Simulation summary

Formula	Symmetry	System	Method	Remark	Result
rutile TiO2	-	(100) film strained 50% of the way to the lattice of WO2, space group Pnnm, the ideal rutile cell's axes	DFT-LDA	the same calculation in r2SCAN+rVV10 missed its lab check; r2SCAN+rVV10 missed a lab check of how strain shifts anatase's soft mode; undoped rutile TiO2 comes out much too soft	wavenumber of the soft transverse optical phonon polarised along a 146 cm^-1; soft TO mode frequency for E ∥ b 120 cm^-1; wavenumber of the soft transverse optical phonon polarised along c 156 cm^-1; relative contribution of the soft mode to the lattice dielectric constant along a 0.96; ratio of the soft-mode dielectric strength to the ionic permittivity along b 0.98; soft-mode share of the c-axis lattice permittivity 1
gas-phase reaction Ta(nPr)Cl4 → TaHCl4 + propene	-	-	transition-state theory on ωB97M-V//PBE0-D3(BJ)	not checked against measurements; the saddle lies below the separated products	base-10 logarithm of the high-pressure limiting rate constant (in s⁻¹) at 200 °C 3.1; base-10 logarithm of the high-pressure limiting rate constant (in s⁻¹) at 300 °C 4.9; base-10 logarithm of the high-pressure limiting rate constant (in s⁻¹) at 400 °C 6.2
non-crystalline InGaZnO₄ formed by cooling at 3 kelvin per picosecond	-	O atom (bonded to 1 In, 1 Ga and 1 Zn; 2.65 Å from the defect) at an O vacancy holding two H (charge +2; as one H on metal and a hydroxyl; the missing O was bonded to 1 In, 1 Ga and 2 Zn; nearest metals Ga at 1.9 Å, Zn at 2.1 Å, Zn at 2.5 Å, In at 2.6 Å and Ga at 3.5 Å)	r2SCAN meta-GGA	such values missed their lab check; a learned potential made the glass; includes a lasting rearrangement of the glass	¹⁷O quadrupole coupling constant (C_Q) 6.23 MHz; EFG tensor asymmetry 0.24
the reaction AlF* → Al* + F* on W(110)	-	-	harmonic transition-state theory on rev-vdW-DF2	this method missed its lab check on barriers	log₁₀ of the forward rate constant k_f (s⁻¹) at 200 °C 0.6; log₁₀ of the forward rate constant k_f (s⁻¹) at 300 °C 2.6; log₁₀ of the forward rate constant k_f (s⁻¹) at 400 °C 4.0; log10(k_rev/s⁻¹) at 300 °C, per site at unit coverages 9.9; log10 of the reactive sticking coefficient at 300 °C 0.0
surface reaction CH₃C(C)(CH₃)NH₂_ads → CH₃C(C)CH₃_ads + NH₂_ads over Ru(0001)	-	-	RPBE//rev-vdW-DF2	-	E_a from the adsorbed reactant 1.05 eV
N2H4 adsorbed on Rh(111) precovered with 1.9 acac per nm²	-	1.57 nm² cell, acac: acetylacetonate	optB88-vdW//rev-vdW-DF2	the same calculation in rev-vdW-DF2 missed its lab check on clean surfaces	E_ads (negative if bound) -2.06 eV
gaseous HfH(OMe)3	-	-	PBE0-D3(BJ)	-	Hf-L bond length (L bound through H) 1.851 Å; Hf-L bond length (L bound through O) 1.904 Å; IAO atomic charge at the Hf centre 1.45 e; atoms-in-molecules (AIM) charge of the central Hf atom 2.54 e
the reaction Mo(CH2CHCH2)Cp(CO)2* → Mo(CH2CHCH2)Cp(CO)* + CO* on Mo(110) precovered with 1.7 CH2CHCH2 per nm²	-	1.75 nm² cell	RPBE//rev-vdW-DF2	an adsorbed state may be short-lived	E_a from the adsorbed reactant 0.19 eV
ZnMe2 adsorbed on bare monoclinic ZrO2(-111)	-	molecular adsorption, coverage 0.75 nm⁻²	r2SCAN+rVV10	-	net Bader charge of the adsorbate 0.00 e; change in vacuum level on adsorption 0.00 eV
amorphous HfO2 with 6.7 OH per nm², carrying the product of O-H* + Ru(EtCp)2 → O-Ru(EtCp)* + EtCpH	-	reaction Ru(EtCp)* + H2 → RuH(EtCp)* + H* (with that H on an atom that held the fragment), 1.19 nm² cell, gas at 10 Pa	transition-state theory on rev-vdW-DF2//r2SCAN+rVV10	not checked against measurements; one patch of a glass that a learned potential made; the adsorbed molecule has a nearly broken bond; the product can fall back, so it assumes a further step that takes 1 s; the reference surface relaxed to a lower form; with estimated vibrations	log10(r_net / s⁻¹) per site at 150 °C, competing reactions neglected -19.1; log10(r_net / s⁻¹) per site at 250 °C, competing reactions neglected -17.4; log10(r_net / s⁻¹) per site at 350 °C, competing reactions neglected -16.3; log10(r_net / s⁻¹) per site at 450 °C, competing reactions neglected -15.5
H-terminated Si(100)-(2×1) (one H per dimer atom)	-	In atom (bonded to H and 3 Cl) of intact adsorbed InCl3, adsorbed at a surface density of 0.85 × 10¹⁴ per cm²	r2SCAN ΔSCF on r2SCAN+rVV10 geometries	its lab check passed, but had no case like this; its calibration, in a metal, may not carry over; at best metastable, as a reacted form is lower; less sure, as electrons probably drifted into a level that the hole pulls down	In 3d5/2 XPS peak position on a binding-energy scale zeroed at the adsorbate-free surface's vacuum level and calibrated with one measured line 450.54 eV
LaGeI	P3̄m1	after r2SCAN structural relaxation	r2SCAN + spin-orbit coupling + Boltzmann transport with a constant relaxation time	the same calculation in r2SCAN missed its lab check on Hall coefficients for a constant mean free path; without dispersion, so weakly bound layers or chains may lie too far apart; so anisotropic that a polycrystal's value can lie far from the mean; numerically unsure, as it hardly conducts in one direction	low-field Hall coefficient R_0 for H ∥ a at T = 295 K -2.77 ×10⁻¹⁰ m³/C; ordinary weak-field Hall coefficient at 295 K with the field along the c axis (negative for electron-like carriers) -2.41 ×10⁻¹⁰ m³/C; ordinary ⟨R_H⟩ (295 K, B → 0, orientation average) -2.65 ×10⁻¹⁰ m³/C
Nb₂N	P3̄1m	silver diffusion via vacancies, Nb-substitutional, in a pair with V_Nb, rich limits at Δμ_i = 0 or zero vacancy formation energy, whichever is reached first, without other compounds	optB86b-vdW on r2SCAN geometries	the same calculation in r2SCAN missed its lab check; diffusion in real samples may be far faster	E_a for diffusion, equilibrium c_v, Nb-rich 6.05 eV; E_a for diffusion, equilibrium c_v, N-rich 4.47 eV
amorphous mixed oxide of indium, gallium and zinc in the atomic proportions 4:2:3	-	Ga atom (bonded to 4 O at 1.82 to 1.88 Å), quenched structure 3, no defects	HSE06 on r2SCAN geometries	such values missed their lab check; a learned potential made the glass	gallium-71 quadrupolar coupling C_Q 15.0 MHz
pristine Cu(111)	-	reaction [C2F3O2]* + HfCp(NMe2)3 → NMe2* + [C2F3O2]Hf(C5H5)(NMe2)2* (HfCp(NMe2)3 = (cyclopentadienyl)tris(dimethylamido)hafnium) at a full inhibitor layer of CF3COOH (bound by CF3COOH → C2O2F3* + ½ H2; 6.1 per nm²), less one molecule per cell,, 1.48 nm² supercell, gas pressure 10 Pa	transition-state theory on optB88-vdW//r2SCAN+rVV10	not checked against measurements; from a constrained structure, not a true saddle; the adsorbed precursor is ionized, so this holds only at about one per cell; with estimated vibrations	log10(r_net / s⁻¹) per site at 150 °C, competing reactions neglected -8.2; log10(r_net / s⁻¹) per site at 250 °C, competing reactions neglected -7.1; log10(r_net / s⁻¹) per site at 350 °C, competing reactions neglected -6.3
aqueous cleavage of the Si-N bond of SiCl(OH)2-NHSiH3 (a cluster model of nitride with leftover Cl) by acid hydrolysis with H3O⁺	-	3 added explicit waters, c(etchant) = 1 mol/L, along the associative path	ωB97M-V/C-PCM//B3LYP-D4	this method missed its lab check; the change with temperature is unreliable; ωB97M-V's Si-N barriers are far below those from measured etch rates	log10 of the reaction rate per bond in 1/s from the Eyring equation at 80 °C with 1 M etchant 3.8; log10 of the reaction rate per bond in 1/s from the Eyring equation at 160 °C with 1 M etchant 3.6
L12 Pt3Ag	Pm-3m	-	PBEsol + Boltzmann transport with electron-phonon scattering	the same calculation in r2SCAN missed its lab check	phonon contribution to the electrical resistivity at 295 K 7.59 μΩ-cm; phonon-limited electron mean free path at 295 K, calculated as ρλ divided by the phonon-limited resistivity 8.86 nm
(101) surface of α-cristobalite SiO₂ with a single-silanol density of 4.9 nm⁻²	-	surface O atom (bonded to H and Si, and to Ga of the adsorbate; donating an H bond to O; 0.1 Å below the adsorbate-free surface's top heavy atom) beside intact adsorbed GaCl3, adsorbed at a surface density of 0.61 × 10¹⁴ per cm²	PBEsol ΔSCF on r2SCAN+rVV10 geometries	its lab check passed, but had no case like this	O 1s XPS peak position on a binding-energy scale zeroed at the adsorbate-free surface's vacuum level and calibrated with one measured line 539.54 eV; ΔBE(O 1s) vs. the substrate peak 1.60 eV
gaseous SnS	-	name: tin monosulfide	binary-encounter-Bethe (BEB) theory on Hartree-Fock orbitals with an ωB97M-V threshold	not checked against measurements	total electron-impact ionization cross section Q_ion(10 eV) 0.440 Å²; total electron-impact ionization cross section Q_ion(12 eV) 1.85 Å²; total electron-impact ionization cross section Q_ion(15 eV) 3.64 Å²; total electron-impact ionization cross section Q_ion(20 eV) 5.95 Å²; total electron-impact ionization cross section Q_ion(30 eV) 8.21 Å²; total electron-impact ionization cross section Q_ion(50 eV) 9.15 Å²
Ni(CH2CHCH2)Cp adsorbed on Al/Ni-terminated NiAl(110)	-	-	optB88-vdW//rev-vdW-DF2	the same calculation in rev-vdW-DF2 missed its lab check on binding energies	harmonic-oscillator adsorption free energy at 10 Pa, 200 °C 0.57 eV; harmonic-oscillator adsorption free energy at 10 Pa, 300 °C 0.82 eV; harmonic-oscillator adsorption free energy at 10 Pa, 400 °C 1.06 eV
GaN	-	hydrogen interstitial defect (Hᵢ), 1E20 defects/cc, defect charge +1, free-carrier scattering off	r2SCAN + T-matrix and Boltzmann transport	this method missed its lab check on dopants that give free carriers; the defect's scattering is probably a little low; rough, as an atom is too loosely held to be harmonic	mean defect-induced phonon scattering rate at 1 THz 0.56 ns⁻¹; mean defect-induced phonon scattering rate at 1.5 THz 4.2 ns⁻¹; mean defect-induced phonon scattering rate at 2 THz 27 ns⁻¹; mean defect-induced phonon scattering rate at 3 THz 170 ns⁻¹; mean defect-induced phonon scattering rate at 4 THz 64 ns⁻¹; mean defect-induced phonon scattering rate at 6 THz 55 ns⁻¹
amorphous mixed oxide of indium, gallium and zinc in the atomic proportions 4:1:1	-	In atom (neighbours O at 2.05, 2.11, 2.15, 2.23, 2.30 and 2.62 Å; nearest metal Ga at 3.18 Å; 4.9 Å from the defect) at an O vacancy (charge +1; the missing O was bonded to 3 In and 1 Zn; nearest metals In at 2.2 Å, In at 2.3 Å, Zn at 2.6 Å, In at 2.6 Å and Ga at 3.3 Å)	r2SCAN meta-GGA	not checked against measurements; a learned potential made the glass; it may ionize in a larger cell; this method's Ga and In couplings were 30 to 70% too small in two measured radicals; the isotropic part lacks core polarization; this form is never the stable one in HSE06	¹¹⁵In isotropic hyperfine coupling constant 118 MHz; smallest-magnitude principal value of the ¹¹⁵In hyperfine tensor 117 MHz; intermediate-magnitude principal value of the ¹¹⁵In hyperfine tensor 117 MHz; principal hyperfine parameter A_ii of ¹¹⁵In (largest in magnitude) 121 MHz
the gas-phase reaction SbCl3(C2H4) → SbCl3 + C2H4	-	-	ωB97M-V//PBE0-D3(BJ)	not checked against measurements; a ligand is only loosely held	BDE_298 14.6 kJ mol⁻¹; Gibbs energy change on reaction at 298 K and 1 bar -19 kJ mol⁻¹; Gibbs energy change on reaction at 500 K and 1 bar -45 kJ mol⁻¹; Gibbs energy change on reaction at 700 K and 1 bar -71 kJ mol⁻¹
isolated neutral Sc–La atom pair	-	lowest-energy state found, with respect to the isolated atoms	scalar-relativistic ωB97M-V	not checked against measurements	potential energy of interaction with the atoms 2.2 Å apart -0.517 eV; potential energy of interaction with the atoms 2.4 Å apart -0.874 eV